compound  space group  system  theory  result
ScInAl$_{2}$O$_{6}$  R3  -  DFT-PBE  computed widest gap in the density of states around E$_{F}$ 3.562 eV; computed energy gap between occupied and unoccupied states 3.562 eV
HfNbO4(101) surface  P4/mmm  film thickness 11.6 Å  DFT-PBE  surface energy per unit area 0.8 J/m2
ordered Cd$_{0.5}$Hg$_{0.5}$S(100) slab  Pca2$_{1}$  d$_{slab}$ = 3.6 Å  DFT-r2SCAN  electron affinity (EA) 4.0 eV
CN4Nb4W  P3m1  F(C), 1/4 substitution  PET-MAD-S 1.6 (machine-learned potential)  ΔE$_{sub}$ -1.1 eV
Ta$_{2}$Mo$_{2}$S$_{5}$Te$_{3}$  Cm  chlorine atom occupying a sulfur lattice site (ClS) (site 3 of 5), substituted fraction x = 1/10  PBE+D3(BJ)  ΔE$_{sub}$ -0.2 eV
MoW2O9  Cmmm  -  r2SCAN+rVV10  K$_{0}$ 189 GPa
Y$_{4}$AsO$_{4}$Cl  P2/m  -  DFT-PBE  computed widest gap in the density of states around E$_{F}$ 0.950 eV; computed energy gap between occupied and unoccupied states 0.950 eV
Ru4Cu3Al3  C2/m  -  DFT-PBEsol  cell volume per atom 13 Å³ per atom